Computed values

crystal	symmetry	method	result
Ca$_2$MnAl$_2$Si$_3$O$_{13}$	No. 11	r²SCAN+U	average Bader volume per Ca atom 12.0 Å³; average Bader volume per Mn atom 6.6 Å³; average Bader volume per Al atom 3.4 Å³; average Bader volume per Si atom 2.8 Å³; average Bader volume per O atom 14.8 Å³
La$_2$Ni$_3$Ga$_2$	No. 63	r2SCAN meta-GGA	average Bader volume per La atom 21.5 Å³; average Bader volume per Ni atom 17.6 Å³; average Bader volume per Ga atom 17.1 Å³
Pt$_5$Zn	No. 65	r2SCAN meta-GGA	average Bader volume per Pt atom 16.0 Å³; average Bader volume per Zn atom 9.6 Å³
Ti$_6$InBi	No. 38	r2SCAN meta-GGA	average Bader volume per Ti atom 15.0 Å³; average Bader volume per In atom 27.5 Å³; average Bader volume per Bi atom 30.4 Å³
KCuHfTe$_2$S	No. 63	r²SCAN+rVV10	average Bader volume per K atom 20.5 Å³; average Bader volume per Cu atom 13.7 Å³; average Bader volume per Hf atom 14.0 Å³; average Bader volume per Te atom 39.3 Å³; average Bader volume per S atom 25.9 Å³
CaPd$_4$B	No. 62	r2SCAN meta-GGA	average Bader volume per Ca atom 13.7 Å³; average Bader volume per Pd atom 18.9 Å³; average Bader volume per B atom 7.0 Å³
Rh$_3$Pt$_3$B$_2$	No. 63	r2SCAN meta-GGA	average Bader volume per Rh atom 14.0 Å³; average Bader volume per Pt atom 16.3 Å³; average Bader volume per B atom 6.1 Å³
AcAg(SeO$_4$)$_2$	No. 2	r2SCAN meta-GGA	average Bader volume per Ag atom 18.8 Å³; average Bader volume per Ac atom 20.7 Å³; average Bader volume per Se atom 8.3 Å³; average Bader volume per O atom 14.8 Å³
CaSc2Te4	P2/m	r²SCAN+rVV10	average Bader volume per Ca atom 14.5 Å³; average Bader volume per Sc atom 11.8 Å³; average Bader volume per Te atom 44.9 Å³
Ba$_2$PdCu$_3$Sn$_4$	No. 115	r2SCAN meta-GGA	average Bader volume per Ba atom 26.3 Å³; average Bader volume per Pd atom 23.0 Å³; average Bader volume per Cu atom 18.7 Å³; average Bader volume per Sn atom 26.7 Å³
Ti4V3Co5	Amm2	r2SCAN meta-GGA	average Bader volume per Ti atom 10.5 Å³; average Bader volume per V atom 12.2 Å³; average Bader volume per Co atom 15.2 Å³
MnCuAu6	C2/m	r2SCAN meta-GGA	average Bader volume per Mn atom 11.0 Å³; average Bader volume per Cu atom 11.6 Å³; average Bader volume per Au atom 18.3 Å³
(NH$_4$)$_2$Zn$_2$P$_6$O$_{18}$·8H$_2$O	No. 2	r²SCAN+rVV10	average Bader volume per N atom 15.9 Å³; average Bader volume per H atom 2.0 Å³; average Bader volume per Zn atom 8.7 Å³; average Bader volume per P atom 2.9 Å³; average Bader volume per O atom 16.5 Å³
CaV4O8	Cm	r²SCAN+U	average Bader volume per Ca atom 13.8 Å³; average Bader volume per V atom 7.4 Å³; average Bader volume per O atom 12.8 Å³
LaMg4Cu	Pmma	r2SCAN meta-GGA	average Bader volume per La atom 29.9 Å³; average Bader volume per Mg atom 15.8 Å³; average Bader volume per Cu atom 47.6 Å³
BaAuInSn$_2$	No. 44	r2SCAN meta-GGA	average Bader volume per Ba atom 28.6 Å³; average Bader volume per Au atom 29.3 Å³; average Bader volume per In atom 25.4 Å³; average Bader volume per Sn atom 29.3 Å³
SrPt$_2$GeSi	No. 129	r2SCAN meta-GGA	average Bader volume per Sr atom 17.2 Å³; average Bader volume per Pt atom 24.2 Å³; average Bader volume per Ge atom 16.6 Å³; average Bader volume per Si atom 12.9 Å³
Y$_2$W$_2$O$_7$	No. 12	r²SCAN+U	average Bader volume per Y atom 12.2 Å³; average Bader volume per W atom 11.8 Å³; average Bader volume per O atom 12.7 Å³
Zr$_2$CoRhSb$_2$	No. 6	r2SCAN meta-GGA	average Bader volume per Zr atom 14.7 Å³; average Bader volume per Co atom 16.1 Å³; average Bader volume per Rh atom 21.3 Å³; average Bader volume per Sb atom 25.8 Å³
Ca$_2$AgP	No. 11	r2SCAN meta-GGA	average Bader volume per Ca atom 14.6 Å³; average Bader volume per Ag atom 32.4 Å³; average Bader volume per P atom 34.5 Å³
HfZrAs2S2	Imm2	r2SCAN meta-GGA	average Bader volume per Hf atom 12.8 Å³; average Bader volume per Zr atom 13.0 Å³; average Bader volume per As atom 22.6 Å³; average Bader volume per S atom 22.0 Å³
rhombohedral NaAsF$_6$	No. 148	r2SCAN meta-GGA	average Bader volume per Na atom 8.3 Å³; average Bader volume per As atom 5.0 Å³; average Bader volume per F atom 15.7 Å³
LaNiAl	Pnma	r2SCAN meta-GGA	average Bader volume per La atom 22.3 Å³; average Bader volume per Ni atom 22.4 Å³; average Bader volume per Al atom 15.0 Å³
CaY$_4$Pd$_{15}$	No. 123	r2SCAN meta-GGA	average Bader volume per Ca atom 11.5 Å³; average Bader volume per Y atom 13.2 Å³; average Bader volume per Pd atom 18.6 Å³